formula & symmetry & case & functional & remark & ∫(ρ↑ − ρ↓) dV over the atom's Voronoi cell [electrons] \\
\hline
diamond cubic Si & Fd-3m & interstitial Si, charge -1, spin 1/2, about C2v symmetry, nucleus: Si with 4 Si at 2.36 Å, 5.37 Å from the atom with the most spin, mean of 4 alike & DD-PBE0 on HSE06 geometries & probably depends on the cell's size; sensitive to the k-mesh & 0.003 \\